With r2SCAN, we obtain for DyNi4Au (space group F-43m) a principal EFG component V_zz at the Dy site of 0.00 ×10²¹ V/m², a principal EFG component V_zz at the Ni site of 0.24 ×10²¹ V/m², an asymmetry parameter η of the Ni EFG tensor of 0.00, a magnitude of C_Q(Ni) of 0.942 MHz, a Ni NQR frequency ν_NQR (highest line) of 0.471 MHz and a principal EFG component V_zz at the Au site of 0.00 ×10²¹ V/m².
With r2SCAN+rVV10, we obtain for C₆H₈CuIN₂ (space group P2₁/c) a principal EFG component V_zz at the Cu site of 5.75 ×10²¹ V/m², an asymmetry parameter η of the Cu EFG tensor of 0.83, a magnitude of C_Q(Cu) of 30.6 MHz, a Cu NQR frequency ν_NQR (highest line) of 16.9 MHz, a principal EFG component V_zz at the I site of 26.5 ×10²¹ V/m² and an asymmetry parameter η of the I EFG tensor of 0.43.
Calculations on Zr2Ni2Zn (space group P4/mbm) with r2SCAN yield a principal EFG component V_zz at the Zr site of -4.79 ×10²¹ V/m², an asymmetry parameter η of the Zr EFG tensor of 0.19, a magnitude of C_Q(Zr) of 20.4 MHz, a Zr NQR frequency ν_NQR (highest line) of 6.07 MHz, a principal EFG component V_zz at the Ni site of 5.70 ×10²¹ V/m² and an asymmetry parameter η of the Ni EFG tensor of 0.04.
With r2SCAN, we obtain for PtZnAl2 (space group Cmcm) a principal EFG component V_zz at the Zn site of -7.00 ×10²¹ V/m², an asymmetry parameter η of the Zn EFG tensor of 0.37, a magnitude of C_Q(Zn) of 20.6 MHz, a Zn NQR frequency ν_NQR (highest line) of 6.04 MHz, a principal EFG component V_zz at the Al site of 1.57 ×10²¹ V/m² and an asymmetry parameter η of the Al EFG tensor of 0.89.